First-principles data

Task: estimate the RPBE on r2SCAN+rVV10 geometries result for an orthorhombic (Pca2_1) Hf0.5Zr0.5O2(001) ferroelectric capacitor with Mo(110) electrodes at zero bias (8 cation planes thick, ordered alloy, bcc Mo strained to fit the film, abrupt single-domain model, polarization counted from cubic fluorite, with 1/2 O removed and 1/2 N added for each outermost cation at its top interface, polarized toward the top interface) (remark: the same calculation in HSE06 missed its lab check).
Answer: electron injection barrier at the electrode from which the polarization points away 1.44 eV, n-type SBH (polarization into the interface) 1.20 eV, hole Schottky barrier height with polarization pointing away from the interface 2.73 eV and Schottky barrier for holes ΦBp (P toward the contact) 2.97 eV